r²SCAN predicts that Ti3Ni (Pm-3n) has an average volume per atom of 14.9 Å³ per atom.